| crystal | case | functional | remark | effective coordination number of Ce |
|---|---|---|---|---|
| tetragonal (P42/nmc) Hf0.5Zr0.5O2 doped with 12.5 at.% Ce (cation basis) | film constrained in plane to the (111) net of the polar phase, biaxially strained by 0%, own lowest-energy orientation, alloy modeled by one Hf14Zr14Ce4O64 SQS | r2SCAN+rVV10 | the tetragonal cell is distorted, and is tetragonal only on average | 7.5 |